DFT results

Q: What does one-shot HSE06 on r2SCAN+rVV10 orbitals and geometries give for an unsupported 4-cation-layer ZrO2 (110) slab cleaved from the centrosymmetric orthorhombic Pbcn phase (indices in the a, b, c = 5.0, 5.6, 5.2 Å setting, adsorbate-free) (remark: not checked against measurements; the Pbcn crystal isn't quite a minimum; it may have no barrier to the lower form; only metastable)?
A: The surface formation energy (mean of both faces) is 1.44 J/m2 and the ΔE vs. bulk monoclinic (P21/c) is 547.1 meV per cation.